Calculations on K2SbO2(PO4) (space group Pnma) with r2SCAN+rVV10 yield a calculated density of 3.62 g cm⁻³, an energy relative to competing phases of -10 meV atom⁻¹ and a cohesive energy per atom of 4.73 eV/atom. As measured, K2SbO2(PO4) (Pnma) has a density of 3.53 g/cm³ (orthorhombic, X-ray density from cell).
With r2SCAN meta-GGA, we obtain for orthorhombic Ba3WO5I2 (space group Imm2) a calculated density of 5.68 g cm⁻³, an energy relative to competing phases of 77 meV atom⁻¹ and a cohesive energy per atom of 5.45 eV/atom.
Calculations on rhombohedral Cs5AgCl4 (space group R-3m) with r2SCAN meta-GGA yield a calculated density of 3.37 g cm⁻³, an energy relative to competing phases of 42 meV atom⁻¹ and a cohesive energy per atom of 2.90 eV/atom.
With r2SCAN meta-GGA, we obtain for cubic RhOF (space group F-43m) a calculated density of 5.35 g cm⁻³, an energy relative to competing phases of 128 meV atom⁻¹ and a cohesive energy per atom of 4.23 eV/atom.
With r2SCAN meta-GGA, we obtain for cubic YAu2Cd (space group Fm-3m) a calculated density of 11.89 g cm⁻³, an energy relative to competing phases of -25 meV atom⁻¹, a cohesive energy per atom of 3.73 eV/atom and a Fermi-level density of states of 0.48 per eV per atom.
With r2SCAN+rVV10, we obtain for orthorhombic Li4CdAs2 (space group Pmm2) a calculated density of 4.05 g cm⁻³, an energy relative to competing phases of 26 meV atom⁻¹ and a cohesive energy per atom of 2.68 eV/atom.
With DFT (PBE), we obtain for cubic LuYRh2 (space group Fm-3m) a calculated density of 9.94 g cm⁻³, an energy relative to competing phases of 5 meV atom⁻¹, a cohesive energy per atom of 5.83 eV/atom and a Fermi-level density of states of 0.43 per eV per atom.
With r2SCAN meta-GGA, we obtain for LiMg2In2 (space group Cmcm) (no spin) a calculated density of 4.40 g cm⁻³, a cohesive energy per atom of 2.17 eV/atom and a Fermi-level density of states of 0.267 per eV per atom.
With r2SCAN+rVV10, we obtain for rhombohedral AuSiP (space group R3m) a calculated density of 7.07 g cm⁻³, an energy relative to competing phases of -92 meV atom⁻¹ and a cohesive energy per atom of 4.27 eV/atom.
Calculations on tetragonal BaAg6As2 (space group P4/mmm) with r2SCAN meta-GGA yield a calculated density of 8.21 g cm⁻³, an energy relative to competing phases of 25 meV atom⁻¹, a cohesive energy per atom of 3.08 eV/atom and a Fermi-level density of states of 0.27 per eV per atom.
Calculations on cubic Cs3HTe (space group Pm-3m) with r2SCAN meta-GGA yield a calculated density of 4.26 g cm⁻³, an energy relative to competing phases of 9 meV atom⁻¹ and a cohesive energy per atom of 2.19 eV/atom.
Calculations on orthorhombic TaO2Br (space group Cmcm) with r2SCAN+rVV10 yield a calculated density of 7.11 g cm⁻³, an energy relative to competing phases of -15 meV atom⁻¹ and a cohesive energy per atom of 6.41 eV/atom.
Calculations on orthorhombic LiMgN (space group Pnma) with r2SCAN meta-GGA yield a calculated density of 2.43 g cm⁻³ and a cohesive energy per atom of 3.47 eV/atom. In experiments on LiMgN (antifluorite type), the density is 2.41 g/cm³.
With DFT (PBE), we obtain for orthorhombic SrAcSn2O6 (space group Imm2) a calculated density of 7.20 g cm⁻³, an energy relative to competing phases of 94 meV atom⁻¹, a cohesive energy per atom of 5.28 eV/atom and a Fermi-level density of states of 0.10 per eV per atom.
With r2SCAN+rVV10, we obtain for orthorhombic BaAgBr3 (space group Cmcm) a calculated density of 5.40 g cm⁻³, an energy relative to competing phases of 17 meV atom⁻¹ and a cohesive energy per atom of 3.66 eV/atom.
With DFT (PBEsol), we obtain for Na4AuCd (space group I422) a calculated density of 4.15 g cm⁻³ and a Fermi-level density of states of 0.41 per eV per atom.